Computed values

formula, case, method, remark, ΔRA relative to the clean boundary [fΩ m²], resistance-area product [fΩ m²], R̄ (incident from (5 -14 3) grain) [%], R̄ (incident from (-5 -13 6) grain) [%], ballistic Landauer conductance per unit area [×10¹⁵ S/m²]
"bcc Mo Σ23 asymmetric GB (40.5°, (5 -14 3)/(-5 -13 6)) with an interstitial O atom", "site ranked 45 of 86 from the most stable by a learned potential, 0.66 solute atoms per nm²", r2SCAN + Landauer transport, this method missed its lab check on pure metals' clean boundaries, 0.033, 0.960, 54.3, 53.6, 0.5614